Computed values

| Compound | Symmetry | Case | Theory | Remark | Highest spin moment of any atom [μB] |
|---|---|---|---|---|---|
| CrSCl | Pmmn | sheet, 1 layer | vdW-DF | - | 3.093 |
| Li2NiO3 | C2/m | (010) surface, 8.4 Å film | EV93 | doubtful: the run may have ended in a false, metastable or unconverged electronic or spin state | 1.588 |
| AgCrP2S6 | P2/c | sheet, 1 layer | HSE03 | not the ground state | 2.978 |
| ZnReF6 | R-3 | - | TM | - | 2.482 |
| Tl2MnCl2Br4(101) surface | I4/mmm | 11.4 Å film | r²SCAN | - | 3.091 |
| CuF3 | C2/m | ultrathin sheet, 2 layers | HISS | - | 1.334 |
| Ca3CrN3(001) surface | Cmcm | 10.0 Å film | r²SCAN | - | 0.762 |
| double perovskite Sc2MnNiO6(010) surface | - | 5.3 Å film | PBEsol+U | not the ground state | 2.946 |
| orthorhombic SrCuO2 | - | substitutional molybdenum impurity at the copper site (MoCu), 1 in 8 | HSEsol | - | 0.667 |
| MgMoF6 | C2/m | - | vdW-DF-C09 | - | 1.585 |
| SrFeRhAs2(100) surface | I-4m2 | 4.0 Å film | r²SCAN | - | 2.756 |
| SrCuNiF6 | C2 | (100) surface, 10.8 Å film | HLE16 | - | 1.648 |